At the OFR2 level, Hf2Mg2Pd (space group #139) shows a D(E) averaged from about 0.2 eV below to about 0.2 eV above EF of 0.962 states/eV per atom.

At the DFT (PBEsol) level, Cu2PbSe4Zn (space group #82) (under 4 GPa) shows a D(E) averaged from about 0.2 eV below to about 0.2 eV above EF of 0.256 states/eV per atom.